We ran HSE06 ΔSCF on r²SCAN+rVV10 geometries on a C atom (in C5HF6O2; bonded to H and 2 C) of reacted hexafluoroacetylacetone (enol) (split into C5HF6O2 (on Ga) and H (on O)) on a-InGaZnO4 with OH coverage of 6.9 nm⁻² (adsorbed at a surface density of 0.86 × 10¹⁴ per cm²) (remark: its lab check passed, but had no case like this; one small patch, and a learned potential made the glass; the surface is metastable, as it has a lower form; other products may be lower; less sure, as electrons probably drifted into a level that the hole pulls down) and found that its binding energy E_b of the carbon 1s level with respect to the vacuum level of the surface without adsorbates (calibrated to one measured line) is 290.21 eV.